Computed values

RbCrS2O8 in P-3, #147, Te atom occupying a S lattice site (TeS), 1 in every 6 substituted by PBEsol -> total spin moment per cell 9 μ_B, maximum local spin moment 2.437 μ_B
Zn2SnSiN4 in Pmn21, #31, Bi atom occupying a Si lattice site (BiSi), 1 in every 4 substituted by r²SCAN+rVV10 -> total spin moment per cell 0.926 μ_B, maximum local spin moment 0.179 μ_B
KSb2Se4 in P-1, neutral Se-on-Sb antisite (5-fold site), 28-atom cell by r2SCAN -> total spin moment per cell 0.999 μ_B, maximum local spin moment 0.285 μ_B
Sc3GaO6 in R-3, #148, Cd atom occupying a Sc lattice site (CdSc), 1 in every 12 substituted by PBEsol -> total spin moment per cell 1 μ_B, maximum local spin moment 0.212 μ_B
Ba2LaTaO6 in C2/m, #12, Sc atom occupying a Ta lattice site (ScTa), 1 in every 4 substituted by r²SCAN+rVV10 -> total spin moment per cell 2 μ_B, maximum local spin moment 0.292 μ_B
MgScCrS4 in Imma, neutral Cr-on-Mg antisite, 28-atom cell by r2SCAN -> total spin moment per cell 16 μ_B, maximum local spin moment 3.388 μ_B
BaH2Sn2O4 in P21/m, La substituting for Ba, 1 in 4 by GAM (remark: doubtful: the moment doesn't fit the electron count, so bands are partly filled on this k-mesh) -> total spin moment per cell 0.696 μ_B, maximum local spin moment 0.127 μ_B
Ru2Ge3 in P-4c2, #116, Ti atom occupying a Ru lattice site (TiRu) (site 1 of 3), 1 in every 16 substituted by PBEsol (remark: doubtful) -> total spin moment per cell 0.365 μ_B, maximum local spin moment 0.106 μ_B